GeSb2SeTe3, atomically thin sheet
functional: HSE06@PBE
remark: doubtful
EA: 4.06 eV

SiMoN2F4 (Amm2)
functional: PBE+D3(BJ)
mass per unit volume: 3.260 g/cm³
mean distance to the closest neighbouring atom: 1.709 Å
unit-cell parameter a: 5.641 Å
b-axis length: 8.266 Å
lattice parameter c: 4.983 Å
⟨d⟩ from the Si site to its 4 NNs: 1.655 Å

CdSnO2 (P4mm)
functional: rev-vdW-DF2
unit-cell parameter a: 3.974 Å
lattice parameter c: 4.411 Å
mass per unit volume: 6.274 g/cm³
mean distance to the closest neighbouring atom: 2.224 Å

NiBN2 (P-6m2)
functional: rev-vdW-DF2
mass per unit volume: 3.594 g/cm³
mean distance to the closest neighbouring atom: 1.639 Å
unit-cell parameter a: 2.838 Å
lattice parameter c: 6.459 Å
⟨d⟩ from the Ni site to its 3 NNs: 1.639 Å